DFT results

Task: estimate the HSE06+D3 result for ordered Si0.75Ge0.25S in C2, no. 5 (remark: doubtful: the cell and its end members may not have kept one structure).
Answer: ΔE_mix vs. Imma SiS and Imma GeS 1.186 meV/atom